At the HSE06 on r2SCAN geometries level, an O atom (bonded to 3 In and 1 Ga at 1.86 to 2.36 Å) in reduced-density amorphous InGaZnO4 (ρ = 5.24 g cm⁻³) (melt-quench model no. 5, without defects) (remark: such values missed their lab check; a learned potential made the glass) shows a quadrupole coupling C_Q of ¹⁷O of 2.38 MHz.